Computed values

1. MnNi4 (space group I4/m): DFT (r2SCAN) ΔE_f -0.1 eV per atom
2. triclinic WP₂Se₇ (space group P1): r²SCAN+rVV10 ΔE_f -0.2 eV per atom
3. rhombohedral AgAuRu₂Se₅ (space group R3m): r²SCAN+rVV10 calculated density 7.91 g cm⁻³, E_hull (compound itself excluded from the hull) 303 meV per atom, cohesion energy 3.86 eV per atom, density of states at the Fermi energy 0.81 per eV per atom
4. trigonal NbVO₄F₂ (space group P3₁): r²SCAN+rVV10 ΔE_f -2.9 eV per atom